Computed values

| Compound | Case | Method | Remark | Result |
|---|---|---|---|---|
| the aqueous cleavage of the Si-Si bond of SiH2F-SiH3 (a cluster model of silicon) by acid hydrolysis with H3O⁺ | 3 further explicit waters, etchant at 1 mol/L, associative path | DLPNO-CCSD(T)/CBS//B3LYP-D4 plus ωB97M-V/SMD solvation | this method missed its lab check; no saddle was found, so a constrained structure stands in for it; probably too high, as the hydronium must stay beside the bond | Gibbs energy of the first transition state relative to the separated reactants (Si-O forms, 25 °C) 56.1 kJ/mol |
| reaction in which H2O2 oxidizes the Si-Si bond of the silicon model cluster SiH(SiH3)2-SiH3 in water | 4 more waters included explicitly, 1 mol dm⁻³ etchant, oxidation proceeds stepwise | LC-ωPBE-D3(BJ)/SMD//B3LYP-D4 | this method missed its lab check; no saddle was found, so a constrained structure stands in for it | Gibbs energy of the first transition state relative to the separated reactants (Si-O forms, 25 °C) 107.0 kJ/mol |
| rupture of the Si–N linkage of the SiF2-NH moiety in a ring-shaped silicon nitride model cluster, SiF2NH(SiH2NH), by H3PO4 in water | extra explicit waters: 3, etchant: 1 M, mechanism: associative | ωB97M-V/C-PCM//B3LYP-D4 | this method missed its lab check; no saddle was found, so a constrained structure stands in for it | Gibbs energy of the first transition state relative to the separated reactants (Si-O forms, 25 °C) 35.8 kJ/mol |
| water attack on cluster-modeled SiO2 (SiF3-OSiH3) with Si-O bond rupture in aqueous solution | A-type (associative) path, +1 explicit H2O, neat water | PBE0-D3(BJ)/SMD//B3LYP-D4 | this method missed its lab check; no saddle was found, so a constrained structure stands in for it | Gibbs energy of the first transition state relative to the separated reactants (Si-O forms, 25 °C) 20.8 kJ/mol |
| the aqueous oxidation of the Ga-P bond of Ga(OH)2(H2O)-PH2 (a cluster model of GaP) by Cl2 | 3 further explicit waters, etchant at 1 mol/L, multistep oxidation | LC-ωPBE-D3(BJ)/SMD//B3LYP-D4 | this method missed its lab check; no saddle was found, so a constrained structure stands in for it; includes the metal's uptake of water; the metal may hold too few waters | Gibbs energy of the first transition state relative to the separated reactants (P-Cl forms and Cl-Cl breaks, 25 °C) -6.4 kJ/mol |
| reaction in which H2SO5 oxidizes the Si-Si bond of the silicon model cluster Si(SiH3)2F-SiH3 in water | 3 extra explicit H2O, preassociated etchant at 1 mol/L, multistep oxidation | ωB97M-V/C-PCM//B3LYP-D4 | this method missed its lab check; the vibrations don't confirm a saddle | Gibbs energy of the first transition state relative to the separated reactants (Si-O forms and H transfer, 25 °C) 104.8 kJ/mol |
| the aqueous oxidation of the Si-Si bond of SiH(SiH3)2-SiH3 (a cluster model of silicon) by HO2⁻ | no further explicit waters, etchant at 1 mol/L, multistep oxidation | DLPNO-CCSD(T)/CBS//B3LYP-D4 plus ωB97M-V/SMD solvation | this method missed its lab check; no saddle was found, so a constrained structure stands in for it; in ωB97M-V/SMD it lies below a neighboring minimum, so is no barrier from that side; with so few waters the separated reactants lie too high, so the etchant seems too reactive | Gibbs energy of the first transition state relative to the separated reactants (Si-O forms, 25 °C) 25.5 kJ/mol |
| aqueous cleavage of the Si-N bond of Si(SiH3)3-NHSiH3 (a cluster model of silicon-rich nitride) by water | +3 explicit H2O, pure H2O, associative | LC-ωPBE-D3(BJ)/SMD//B3LYP-D4 | this method missed its lab check; in ωB97M-V/SMD it lies below a neighboring minimum, so is no barrier from that side | Gibbs energy of the first transition state relative to the separated reactants (Si-O forms and 2 H transfers, 25 °C) 104.0 kJ/mol; Gibbs energy of the second transition state relative to the separated reactants (Si-N breaks and H transfer, 25 °C) 99.0 kJ/mol |
| Si-O bond breaking in Si(OH)3-OSi(CH3)3 by water attack in aqueous solution, as a cluster model of a silylated oxide or low-k film | +3 explicit H2O, pure H2O, associative | ωB97M-V/C-PCM//B3LYP-D4 | this method missed its lab check; in ωB97M-V/SMD it lies below a neighboring minimum, so is no barrier from that side | Gibbs energy of the first transition state relative to the separated reactants (Si-O forms and 2 H transfers, 25 °C) 103.2 kJ/mol; Gibbs energy of the second transition state relative to the separated reactants (H transfer, 25 °C) 99.8 kJ/mol; Gibbs energy of the third transition state relative to the separated reactants (Si-O breaks, 25 °C) 78.5 kJ/mol |
| Si–O bond cleavage in SiH2(GeH3)-OH (a cluster model of SiGe) by HF in aqueous solution | extra explicit waters: 3, etchant: 1 M, mechanism: associative | PBE0-D3(BJ)/SMD//B3LYP-D4 | this method missed its lab check; in ωB97M-V/SMD it lies below a neighboring minimum, so is no barrier from that side | Gibbs energy of the first transition state relative to the separated reactants (Si-F forms and 2 H transfers, 25 °C) 54.2 kJ/mol; Gibbs energy of the second transition state relative to the separated reactants (2 H transfers, 25 °C) 49.3 kJ/mol |
| Si-Si bond cleavage in SiF3-SiH2SiH3 (a cluster model of silicon) by F⁻ in aqueous solution | extra explicit waters: 3, etchant: 1 M, mechanism: associative | r²SCAN-D4/SMD//B3LYP-D4 | this method missed its lab check; no saddle was found, so a constrained structure stands in for it | Gibbs energy of the first transition state relative to the separated reactants (Si-F forms, 25 °C) 22.9 kJ/mol |
| oxidative attack of H2O2 on the In–Sb bond of the InCl2(H2O)–SbH2 cluster model of InSb in water | 3 more waters included explicitly, 1 mol dm⁻³ etchant, oxidation proceeds stepwise | PBE0-D3(BJ)/SMD//B3LYP-D4 | this method missed its lab check; includes the metal's uptake of water; the metal may hold too few waters | Gibbs energy of the first transition state relative to the separated reactants (In-O forms and 2 H transfers, 25 °C) 59.4 kJ/mol; Gibbs energy of the intermediate relative to the separated reactants (with the bond whole and a new group other than water on the metal, 25 °C) 31.3 kJ/mol; Gibbs energy of the second transition state relative to the separated reactants (Sb-O forms, In-Sb breaks and O-O breaks, 25 °C) 108.0 kJ/mol |
| the aqueous oxidation of the Si-Si bond of Si(OH)3-SiH2F (a cluster model of silicon) by peracetic acid | 3 further explicit waters, etchant at 1 mol/L, multistep oxidation | ωB97M-V/SMD//B3LYP-D4 | this method missed its lab check; in ωB97M-V/SMD it lies below a neighboring minimum, so is no barrier from that side | Gibbs energy of the first transition state relative to the separated reactants (Si-O forms and H transfer, 25 °C) 26.6 kJ/mol |
| oxidation of the Si–Ge bond in the SiGe cluster model Si(OH)F2-GeH3 by HO2⁻ in water | 3 more waters included explicitly, 1 mol dm⁻³ etchant, oxidation proceeds stepwise | ωB97M-V/C-PCM//B3LYP-D4 | this method missed its lab check; no saddle was found, so a constrained structure stands in for it | Gibbs energy of the first transition state relative to the separated reactants (Si-O forms, 25 °C) 13.0 kJ/mol |
| aqueous oxidation of the Si-Sb bond of SiH2(OH)-SbH2 (a cluster model of antimony-doped silicon) by H2O2 with F⁻ | 3 extra explicit H2O, preassociated etchant at 1 mol/L, multistep oxidation | ωB97M-V/C-PCM//B3LYP-D4 | this method missed its lab check | Gibbs energy of the first transition state relative to the separated reactants (Si-O forms and H transfer, 25 °C) 53.3 kJ/mol; Gibbs energy of the first intermediate relative to the separated reactants (adduct, 25 °C) 27.8 kJ/mol; Gibbs energy of the second intermediate relative to the separated reactants (with the bond broken and a new group on the center, 25 °C) 10.8 kJ/mol; Gibbs energy of the third transition state relative to the separated reactants (Sb-O forms, O-O breaks and 3 H transfers, 25 °C) 58.3 kJ/mol; Gibbs energy of the product complex relative to the separated reactants (25 °C) -399.0 kJ/mol |
| aqueous cleavage of the Si-Si bond of SiF3-SiH2CH3 (a cluster model of carbon-doped silicon) by HF2⁻ | extra explicit waters: 3, etchant: 1 M, mechanism: associative | ωB97M-V/C-PCM//B3LYP-D4 | this method missed its lab check | Gibbs energy of the first transition state relative to the separated reactants (Si-F forms, 25 °C) 22.8 kJ/mol; Gibbs energy of the first intermediate relative to the separated reactants (adduct, 25 °C) -8.2 kJ/mol; Gibbs energy of the second transition state relative to the separated reactants (Si-F forms and H transfer, 25 °C) 21.0 kJ/mol; Gibbs energy of the second intermediate relative to the separated reactants (adduct, 25 °C) 20.0 kJ/mol; Gibbs energy of the third transition state relative to the separated reactants (Si-Si breaks and 2 H transfers, 25 °C) 80.4 kJ/mol; Gibbs energy of the product complex relative to the separated reactants (25 °C) -149.4 kJ/mol |
| the aqueous cleavage of the Si-Br bond of Si(SiH3)3-Br (a cluster model of silicon after a halogen's etch) by acid hydrolysis with H3O⁺ | 2 further explicit waters, etchant at 1 mol/L, associative path | r²SCAN-D4/SMD//B3LYP-D4 | this method missed its lab check; in ωB97M-V/SMD it lies below a neighboring minimum, so is no barrier from that side; probably too high, as the hydronium must stay beside the bond | Gibbs energy of the first transition state relative to the separated reactants (Si-O forms, 25 °C) 54.8 kJ/mol |
| the aqueous cleavage of the Si-F bond of Si(OH)3-F by water | 1 further explicit water, in pure water, associative path | PBE0-D3(BJ)/SMD//B3LYP-D4 | this method missed its lab check; in ωB97M-V/SMD it lies below a neighboring minimum, so is no barrier from that side | Gibbs energy of the first transition state relative to the separated reactants (Si-O forms, 25 °C) 36.9 kJ/mol |
| the aqueous cleavage of the Si-H bond of SiH(SiH3)F-H (a cluster model of silicon) by F⁻ | 3 further explicit waters, etchant at 1 mol/L, associative path | ωB97M-V/C-PCM//B3LYP-D4 | this method missed its lab check; no saddle was found, so a constrained structure stands in for it | Gibbs energy of the first transition state relative to the separated reactants (Si-F forms, 25 °C) 35.2 kJ/mol |
| wet-etch step in which OH⁻(aq) cleaves the Si-Si bond of SiH3-SiH3 (cluster model of Si) | no added explicit water, 1 mol L⁻¹ etchant, associative reaction path | ωB97M-V/C-PCM//B3LYP-D4 | this method missed its lab check; the vibrations don't confirm a saddle; with so few waters the separated reactants lie too high, so the etchant seems too reactive | Gibbs energy of the first transition state relative to the separated reactants (Si-O forms, 25 °C) 18.6 kJ/mol |
| the aqueous cleavage of the Si-O bond of SiF3-OSi(OH)F2 (a cluster model of SiO2) by water (helped by H3PO4) | 3 further explicit waters, etchant at 1 mol/L, associative path | LC-ωPBE-D3(BJ)/SMD//B3LYP-D4 | this method missed its lab check; no saddle was found, so a constrained structure stands in for it | Gibbs energy of the first transition state relative to the separated reactants (Si-O forms, 25 °C) 17.6 kJ/mol |
| breaking of the Si-O bond of Si(OH)3-OH by acid hydrolysis with H3O⁺ as the aqueous etchant | extra explicit waters: 4, etchant: 1 M, mechanism: associative | PBE0-D3(BJ)/SMD//B3LYP-D4 | this method missed its lab check; in ωB97M-V/SMD it lies below a neighboring minimum, so is no barrier from that side; probably too high, as the hydronium must stay beside the bond | Gibbs energy of the first transition state relative to the separated reactants (Si-O forms and H transfer, 25 °C) 61.7 kJ/mol |
| reaction of Zr(OH)3-NHZr(OH)3 (a model cluster for the oxidized zirconium nitride surface) with H2O2 in water that breaks the Zr–N bond without O–O cleavage | microsolvated by 3 extra waters, 1 mol/L etchant, metal binds the entering ligand first | ωB97M-V/SMD//B3LYP-D4 | this method missed its lab check; includes the metal's uptake of water; the metal may hold too few waters; forms with a further bridge, which can be much lower, were left out | Gibbs energy of the first transition state relative to the separated reactants (Zr-O forms, 25 °C) -125.6 kJ/mol; Gibbs energy of the second transition state relative to the separated reactants (H transfer, 25 °C) -127.0 kJ/mol; Gibbs energy of the third intermediate relative to the separated reactants (with the bond whole and a new group other than water on the metal, 25 °C) -176.7 kJ/mol |
| Si–Si bond oxidation in Si(SiH3)2F-SiH3 (Si cluster model) by aqueous ClO⁻ | 3 more waters included explicitly, 1 mol dm⁻³ etchant, oxidation proceeds stepwise | r²SCAN-D4/SMD//B3LYP-D4 | this method missed its lab check; no saddle was found, so a constrained structure stands in for it | Gibbs energy of the first transition state relative to the separated reactants (Si-O forms, 25 °C) 35.5 kJ/mol |